DFT results

Formula; Case; Method; Remark; Lowest segregation energy, referenced to a substitutional site in bulk Rh (negative values favour segregation) [eV]
Cl at the Σ9 (114)[1-10] symmetric tilt grain boundary in fcc Rh; one solute atom per 1.23 nm²; DFT-r2SCAN; this method missed its lab check; -0.97